DFT results

According to HSE06-D3(BJ)//r²SCAN+rVV10, the reaction Cl* + B2H6 → H* + B2H5Cl on Si0.5Ge0.5(100)-(2×1), with one Cl on each dimer atom (1.22 nm² cell) (remark: r2SCAN+rVV10 missed its lab check on barriers; a lower path may exist; one random arrangement of the alloy) has an activation barrier (from the adsorbed state) of 1.71 eV and a transition-state energy (relative to the separated reactants) of 1.50 eV.
According to LAK ΔSCF on r²SCAN geometries, a Ga atom (neighbours O at 1.87, 1.88 and 1.92 Å; H at 1.59 Å; nearest metal Zn at 2.85 Å; 1.59 Å from the defect) at an O vacancy holding two H (charge +2; as one H on metal and a hydroxyl; the missing O was bonded to 1 Ga and 3 Zn; nearest metals Ga at 1.7 Å, Zn at 2.1 Å, Zn at 2.2 Å, Zn at 2.7 Å and Ga at 3.0 Å) in amorphous InGaZnO_x (In/Ga/Zn molar ratio 1/3/2) (remark: not checked against measurements; a learned potential made the glass; includes a lasting rearrangement of the glass; without the cell's charged background, about 0.2 eV higher per unit of positive charge) has a core-level Ga 2p binding-energy shift (relative to its element's mean in the defect-free film) of 0.49 eV.
According to r2SCAN meta-GGA, the Σ27 (115)[1-10] symmetric tilt grain boundary in rock-salt MgO has a radius of the largest interstitial hole, to the nearest nucleus of 3.27 Å.
According to r²SCAN+rVV10, Gd-substituted wurtzite AlN (41.7% cation-site substitution) (cell and ions relaxed to zero stress, single Al28Gd20N48 SQS cell) has a density of 5.906 g/cm³, an effective polar phonon frequency (perpendicular to c) of 489 cm-1 and an effective polar phonon frequency (along c) of 427 cm-1.
At the HSE06 (partly with r²SCAN force constants) + T-matrix and Boltzmann transport level, a magnesium interstitial defect in diamond (C) (uncharged) (remark: the same calculation in r2SCAN missed its lab check; from a small supercell, whose images affect the defect strongly) shows a threshold defect concentration (lowering the lattice thermal conductivity at 300 K by 10%) of 1.1e+18 cm⁻³ and a threshold defect concentration (lowering the lattice thermal conductivity at 300 K by 50%) of 1.4e+19 cm⁻³.
According to r²SCAN + T-matrix and Boltzmann transport, platinum substituting for gallium in ZB GaAs (-1 charge state, excluding phonon scattering by free carriers) (remark: this method missed its lab check on dopants that give free carriers; the defect's scattering is probably a little low; rough, as its electronic state depends on the k-points; sensitive to a small gap between the defect's levels) has a threshold defect concentration (lowering the lattice thermal conductivity at 300 K by 10%) of 3.5e+18 cm⁻³ and a threshold defect concentration (lowering the lattice thermal conductivity at 300 K by 50%) of 6.6e+19 cm⁻³.
At the transition-state theory on optB88-vdW//r²SCAN+rVV10 level, tricarbonyl(trimethylenemethane)ruthenium adsorbed on a full inhibitor layer of butylphosphonic acid (bound by BuPO3H2 → PC4H10O3* + ½ H2; 5.6 per nm²), less one molecule per cell, on bare (100) face of TiN (A = 1.78 nm² per cell) (remark: not checked against measurements; with estimated vibrations) shows a log10 of the rate constant of molecular desorption in s⁻¹ (150 °C) of 10.6, a log10 of the rate constant of molecular desorption in s⁻¹ (250 °C) of 12.0 and a log10 of the rate constant of molecular desorption in s⁻¹ (350 °C) of 12.9.
At the ωB97M-V/C-PCM//B3LYP-D4 level, hydrolysis of the Si–N bond in the silicon nitride cluster model Si(NH2)2F-NHSiH3 by water in aqueous solution (alternative associative route rather than the lowest found, in neat water with 4 additional explicit waters) (remark: this method missed its lab check; ωB97M-V's Si-N barriers are far below those from measured etch rates) shows a Gibbs energy barrier at 25 °C (largest rise from the reactants or any minimum reached first) of 63.2 kJ/mol.
According to HSE06 hybrid DFT, polar orthorhombic (Pca21) ZrO2 with La on 6.25% of the cation sites, Gd on 6.25% of the cation sites and compensating vacancies on 3.12% of the O sites (stress-free, one quasi-random Zr28La2Gd2O62 cell, single domain, axis 1 the long one and 3 along the polarization as counted from fluorite) (remark: not checked against measurements; the polar phase is strongly distorted; functionals disagree widely) has a piezoelectric constant d33,f of a clamped film (along c) of 0.39 pm/V.
At the optB88-vdW//rev-vdW-DF2 level, the reaction Al(CH3CH(CH2)CH3)2(CH2CHCH2)* → Al(CH3CH(CH2)CH3)(CH2CHCH2)* + CH3CH(CH2)CH3* on Al/Rh-terminated RhAl(110) (remark: the same calculation in rev-vdW-DF2 missed its lab check; a bond is so stretched that an adsorbate may be little more than its pieces; no saddle was found on the path) shows an energy of the proposed path's top above the adsorbed reactant of 0.24 eV.
According to HSE06 on r²SCAN geometries, a Ga atom (with a share of the trapped electrons; neighbours O at 1.82, 1.88 and 1.91 Å; nearest metal Ga at 2.63 Å; 1.57 Å from the defect) at an O vacancy (charge 0; the missing O was bonded to 1 In and 2 Ga; nearest metals Ga at 1.6 Å, Ga at 1.7 Å, In at 2.0 Å, Ga at 3.0 Å and Ga at 3.3 Å) in amorphous InGaZnO_x (In/Ga/Zn molar ratio 1/4/1) (remark: such values missed their lab check; a learned potential made the glass; the sign means little, as η is near 1) has a quadrupole coupling C_Q of ⁷¹Ga of -16.1 MHz and a field-gradient asymmetry η of 0.98.
According to HSE06 on r²SCAN geometries, a Ga atom (bonded to 5 O; 3.82 Å from the defect) at an O vacancy (charge +2; the missing O was bonded to 3 In and 1 Zn; nearest metals In at 2.4 Å, In at 2.5 Å, In at 2.6 Å, Zn at 2.8 Å and In at 3.5 Å) in amorphous InGaZnO_x (In/Ga/Zn molar ratio 3/1/2) (remark: such values missed their lab check; a learned potential made the glass) has a quadrupole coupling C_Q of ⁷¹Ga of -13.8 MHz.